First-principles data

Crystal  Symmetry  System  Functional  Remark  Result
TiVSi  I4/mmm, no. 139  -  r2SCAN meta-GGA  doubtful  orientationally averaged unscreened plasma frequency 3.700 eV; Drude plasma energy ħω_p along the c axis 2.647 eV
Y2Pt2Te  P-6m2  on the lattice of Y2Ni2Te  DFT (PBEsol)  doubtful: two programs disagree under PBEsol  orientationally averaged unscreened plasma frequency 1.630 eV
Ru$_{3}$TaB  Pm$\bar{3}$m, no. 221  -  DFT (PBEsol)  -  orientationally averaged unscreened plasma frequency 3.920 eV; direction-averaged ρλ 17.48 10⁻¹⁶ Ω m²; ν$_{VRH}$ 0.236; isotropic aggregate V$_{P}$ 6.632 km s⁻¹; polycrystalline transverse sound velocity 3.900 km s⁻¹; Debye temperature from elastic constants 546.6 K
Al$_{2}$Ga$_{3}$Lu  P$\bar{3}$m1, no. 164  -  DFT (PBEsol)  doubtful  orientationally averaged unscreened plasma frequency 4.673 eV; bare in-plane plasma frequency ω$_{p}$,ab 5.101 eV; direction-averaged ρλ 21.92 10⁻¹⁶ Ω m²